Calculated properties

At the TASK level, Al on Ga's site near the interface of Al2O3 on GaN(0001) (3.5 Å into the GaN from interface 1, the Ga face, (0001), of GaN against Al2O3, at a site bonded to 4 N) (remark: one site in one model; shallow levels aren't counted) shows a stable charge across the gap of GaN of 0.00 e.
According to TASK, a Ga vacancy with added 3 H near the interface of pseudomorphic Al0.25Ga0.75N on GaN(0001) (4.2 Å into the Al0.25Ga0.75N from interface 1, the Ga face, (0001), of GaN against Al0.25Ga0.75N) (remark: one site in one model; shallow levels aren't counted) has a stable charge across the gap of GaN of 0.00 e.